Simulation summary

Calculations on diamond(100)-(2×1), with one H on each dimer atom with HSE06//r²SCAN+rVV10 (remark: a thin slab's edges, which may be those of its other face) yield a valence band maximum relative to vacuum of -4.87 eV.

With r²SCAN+rVV10, we obtain for hydroxylated monoclinic ZrO2(-111), with 4.5 bridging OH per nm² (remark: a thin slab's edges, which may be those of its other face) a valence band maximum relative to vacuum of -6.50 eV and a CBM vs. vacuum of -2.13 eV.

With rev-vdW-DF2, we obtain for free-standing monolayer 1T-SnSe2 (remark: such values missed their lab check) a VBM relative to the vacuum level of -6.17 eV.

Calculations on free-standing monolayer SnO with dielectric-dependent range-separated hybrid r²SCAN (remark: such values missed their lab check) yield a VBM relative to the vacuum level of -7.05 eV.

With r²SCAN+rVV10, we obtain for bare Si(111), with adatoms and rest atoms (2×2) (remark: a thin slab's edges, which may be those of its other face) a valence band maximum relative to vacuum of -5.08 eV and a CBM vs. vacuum of -4.40 eV.

With HSE06//r²SCAN+rVV10, we obtain for β-Si3N4(10-10) with 4.5 NH2 and 4.5 NH per nm² (remark: a thin slab's edges, which may be those of its other face) a valence band maximum relative to vacuum of -5.45 eV.

Calculations on bare rutile SnO2(110) with HSE06//r²SCAN+rVV10 (remark: a thin slab's edges, which may be those of its other face) yield a valence band maximum relative to vacuum of -8.65 eV and a CBM vs. vacuum of -6.23 eV.

Calculations on hydroxylated wurtzite ZnO(0001), with 5.6 bridging OH per nm² with HSE06//r²SCAN+rVV10 (remark: the slab has an unscreened polarization field; a thin slab's edges, which may be those of its other face) yield a valence band maximum relative to vacuum of -4.99 eV and a CBM vs. vacuum of -2.13 eV.

With HSE06//r²SCAN+rVV10, we obtain for fluorinated rutile TiO2(110), with 5.2 terminal F and 5.2 bridging F per nm² (remark: this level lies at the slab's back; the surface is metastable, as it has a lower form; a thin slab's edges, which may be those of its other face) a valence band maximum relative to vacuum of -9.92 eV and a CBM vs. vacuum of -6.65 eV.

With r²SCAN+rVV10, we obtain for free-standing monolayer phosphorene (remark: such values missed their lab check) a VBM relative to the vacuum level of -5.20 eV.

Calculations on 4H-SiC(0001), with one H on each top Si atom with HSE06+D3(BJ)//r²SCAN+rVV10 (remark: a thin slab's edges, which may be those of its other face) yield a valence band maximum relative to the vacuum level of -6.49 eV and a conduction band minimum relative to the vacuum level of -3.07 eV.

Calculations on hydroxylated β-Ga2O3(010), with 5.8 terminal OH and 5.8 bridging OH per nm² with HSE06//r²SCAN+rVV10 (remark: a thin slab's edges, which may be those of its other face) yield a valence band maximum relative to vacuum of -7.78 eV and a CBM vs. vacuum of -3.09 eV.

With rev-vdW-DF2, we obtain for free-standing monolayer 2H-MoS2 (remark: such values missed their lab check) a VBM relative to the vacuum level of -6.16 eV.

Calculations on monolayer 1T-HfS2 with r²SCAN+rVV10 (remark: a thin slab's edges, which may be those of its other face) yield a valence band maximum relative to the vacuum level of -6.71 eV and a conduction band minimum relative to the vacuum level of -5.08 eV.

With r²SCAN+rVV10+SOC, we obtain for free-standing monolayer 2H-MoSe2 (remark: such values missed their lab check) a VBM relative to the vacuum level of -5.48 eV.

With HSE06 hybrid DFT, we obtain for free-standing monolayer GaTe (remark: such values missed their lab check) a VBM relative to the vacuum level of -5.73 eV.